At the DD-PBE0 on HSE06 geometries level, interstitial Ni in sapphire (Al2O3) (charge +1, spin 1/2, about Ci symmetry, nucleus: Al with 6 O at 1.83 to 2.03 Å, 2.81 Å from the atom with the most spin, mean of 2 alike) shows a ²⁷Al quadrupolar coupling constant of 2.04 MHz and an atomic spin population (Voronoi partitioning) of -0.001 electrons. At the HSE06 level, a Ca substitutional on Al complexed with a Li substitutional on Al in w-AlN (charge 0, spin 1/2, about C1 symmetry, nucleus: Al with 4 N at 1.84 to 1.99 Å, 1.99 Å from the atom with the most spin) shows a ²⁷Al quadrupolar coupling constant of 9.83 MHz, an EFG asymmetry (V_xx − V_yy)/V_zz of 0.69, an atomic spin population (Voronoi partitioning) of 0.006 electrons, a site-projected net spin of p character (PAW sphere) of 0.001 electrons and an integrated d spin density inside the atomic PAW sphere of 0.003 electrons.